Within harmonic transition-state theory on r²SCAN+rVV10//rev-vdW-DF2, the reaction Ru(EtCp)(dmpd)* → Ru(EtCp)* + dmpd* on Ru(0001) precovered with 0.6 dmpd per nm² (1.59 nm² cell, dmpd: 2,4-dimethylpentadienyl) (remark: the same calculation in rev-vdW-DF2 missed its lab check on clean surfaces' barriers; the path may rise further; any barrier to entering the layer is left out; only an estimate, as no saddle converged; may be too fast, as any rise to the separated fragments isn't counted; further bonds break past the saddle) is found to have a base-10 logarithm of the reaction probability per incident gas molecule at 300 °C, if not blocked by the layer of 0.0.
MoO2Cl2 adsorbed on a full inhibitor layer of trimethoxy(propyl)silane (bound by Si(nPr)(OMe)3 + H* → SiC5H13O2* + CH4O; 2.0 per nm²), less one molecule per cell, on OH-terminated amorphous TiO2 (4.1 OH nm⁻²) (1.46 nm² supercell) was studied in transition-state theory on rev-vdW-DF2//r²SCAN+rVV10 (remark: not checked against measurements; one patch of a glass that a learned potential made; with estimated vibrations), where its Arrhenius activation energy for molecular desorption (400 °C) equals 0.95 eV, its log10 k_des (k_des in s⁻¹) for desorption of the intact molecule at 250 °C equals 8.3, its log10 k_des (k_des in s⁻¹) for desorption of the intact molecule at 400 °C equals 10.4 and its log10 k_des (k_des in s⁻¹) for desorption of the intact molecule at 550 °C equals 11.7.
Within r²SCAN+rVV10, the reaction Y* + 3 F* + 3 Al(CH3)3(g) → Y vacancy + Y(CH3)3(g) + 3 AlF(CH3)2(g) at a top Y atom (originally bonded to 8 F) on YF3(010) surface (1.66 nm² surface cell) (remark: this method missed its lab check on which materials etch) is found to have an overall reaction energy, normalised to the number of atoms removed of 8.35 eV.
Within ωB97M-V/C-PCM//B3LYP-D4, aqueous acid attack by H3O⁺ on cluster-modeled Ta2O5 (TaO(OH)2-OTaO(OH)2) with hydrolytic Ta-O bond rupture (hydrolysis reaction, 2 additional explicit waters, etchant concentration 1 mol/L) (remark: this method missed its lab check; the change with temperature is unreliable; the metal has fewer neighbors than in many solids, so may react far more easily than its film; the metal may hold too few waters; ωB97M-V's barriers on metals are below measured ones; forms with a further bridge, which can be much lower, were left out) is found to have a log10 of the Eyring rate constant per bond (s⁻¹) at 80 °C and 1 M etchant of -0.9 and a log10 of the Eyring rate constant per bond (s⁻¹) at 160 °C and 1 M etchant of 1.5.